Calculated properties

When Ge substituting for In in InS (space group Pnnm) (1 in 16) is calculated with HSE06 hybrid DFT, the calculated largest spacing between adjacent energy levels near the Fermi level is 1.163 eV and the calculated energy gap between occupied and unoccupied states is 0.000 eV. In experiments on undoped InS (orthorhombic, Pnnm), the band gap is 1.9 eV.
When the neutral Cl vacancy in trigonal Cl6 Ge1 Rb1 Sc1 (space group P312) (27-atom cell) is calculated with rSCAN, the calculated largest spacing between adjacent energy levels near the Fermi level is 1.776 eV and the calculated energy gap between occupied and unoccupied states is 1.364 eV.